HSE06 predicts that Bi3In3TeSe5 (#8) has an electron band mass of 0.42 m₀.
GAM predicts that TlY2RbS4 (#187) (remark: doubtful) has an electron band mass of 0.93 m₀.
r2SCAN gives Be2CdS3 (#9) an electron band mass of 0.43 m₀.
HSE12 predicts that Ca3Ba3AsP5 (#146) has an electron band mass of 0.28 m₀.
N12 predicts that MgBa2S2I2 (#139) has an electron band mass of 0.52 m₀.
r2SCAN predicts that KHBr2 (#140) has an electron band mass of 0.36 m₀.
optB86b-vdW predicts that SnCdAt4 (#11) has an electron band mass of 0.25 m₀.
MS-PBEl predicts that MoWS4 (#7) (remark: doubtful) has an electron band mass of 0.66 m₀.